Simulation summary

tetragonal Ti10Mn8FeRu [I4/mmm] by PBEsol => K0 161 GPa
Co4Pd3Pt [Cm] by PET-OMat-S (machine-learned potential) => K0 174 GPa
tetragonal RbCl2F [P4/mmm] by PET-MAD-S 1.6 (machine-learned potential) => K0 22 GPa
tetragonal MgHf4Zn5 [P4/mmm] by PET-MAD-S 1.6 (machine-learned potential) (remark: doubtful: it relaxed to a cell whose proportions differ from the given one's by over 8%) => K0 98 GPa
monoclinic Ga3Al2P2As3 [C2] by LDA => K0 80 GPa
tetragonal YLu5Ru4Ni2 [I4/mmm] by r2SCAN => K0 120 GPa
hexagonal Y8Ni [P-62m] by PET-OMat-S (machine-learned potential) => K0 40 GPa
tetragonal MgTi2Sn [P4/mmm] by PET-MAD-S 1.6 (machine-learned potential) => K0 90 GPa